DFT results

| formula | case | functional | remark | A$_{iso}$(²⁹Si) [MHz] | silicon-29 dipolar hyperfine coupling constant (A∥ − A$_{iso}$)/2 [MHz] |
|---|---|---|---|---|---|
| 4H-silicon carbide | $\mathrm{Ga_{Si}}$-$\mathrm{F_{C}}$ pair, 4H polytype, charge +1, spin 1/2, on the hexagonal site of Si and the quasi-cubic site of C, about C1 symmetry, nucleus: Si with 3 C at 1.85 to 1.86 Å, with the most spin | PBEsol on HSE06 geometries | this charge is never the stable one; the isotropic part lacks core polarization | -188 | -46.0 |